Computed values

| Crystal | Space group | Theory | Remark | Energy of mixing from BaSrHf2O6 and BaSnHf2O6 in the P4/mmm structure [meV/atom] |
|---|---|---|---|---|
| tetragonal Hf4SnSrBa2O12 | I4/mmm, No. 139 | PW91 | doubtful: it includes the strain energy of another functional's geometry | -0.770 |